We ran r²SCAN+rVV10 on P21/c Hf₀.₅Zr₀.₅O₂ co-doped with 6.25% Al on the cation sublattice and 3.12% Cl on the anion sublattice (zero stress, one Hf₁₅Zr₁₅Al₂O₆₂Cl₂ special quasirandom structure (SQS)) (remark: not checked against measurements) and found that its energy relative to the polar o-phase (Pca2_1) is -35.2 meV per formula unit.

When the reaction H2O* + O* → 2 OH* on Ni-terminated δ-Ni2Si(100) (axes b < a < c) precovered with 15.3 Si per nm² (slab area 1.05 × 10⁻¹⁴ cm² per cell) is calculated with r²SCAN+rVV10//rev-vdW-DF2 (remark: not checked against measurements), the ΔE of reaction with adsorbates at infinite separation is -0.26 eV.

We ran r2SCAN meta-GGA on an O atom (bonded to 3 In and 1 Zn; 2.76 Å from the defect) at an O vacancy holding one H (charge -1; as H on metal; the missing O was bonded to 1 In, 1 Ga and 2 Zn; nearest metals Ga at 2.0 Å, Zn at 2.1 Å, Zn at 2.1 Å, In at 2.5 Å and Ga at 3.3 Å) in a-InGaZnO (In:Ga:Zn = 3:1:2) (remark: such values missed their lab check; a learned potential made the glass; it may ionize in a larger cell; metals trap two of the electrons, and in HSE06 such forms are almost never as stable as charge +1) and found that its NQCC C_Q for ¹⁷O is -2.33 MHz and its quadrupolar asymmetry parameter ηQ is 0.67.

When orthorhombic antipolar ZrO₂ (space group No. 61, Pbca) containing scandium on 12.5% of its cation sites and charge-balancing oxygen vacancies on 3.12% of its O sites (film constrained in plane to the (001) net of the polar phase, biaxially strained by +2%, own lowest-energy orientation, alloy modeled by one Zr₂₈Sc₄O₆₂ SQS) is calculated with r²SCAN+rVV10 (remark: not checked against measurements), the shortest pseudocubic lattice parameter is 4.975 Å, the length of the middle pseudocubic axis is 5.165 Å and the largest pseudocubic lattice parameter is 5.336 Å.